compound & space group & theory & lowest q = 0 optical phonon frequency ν$_{opt}$ (minus sign if imaginary) [cm⁻¹] \\
\hline
Sn$_2$PbSeTe$_2$ & P3m1 & DFT (LDA) & 14.53 \\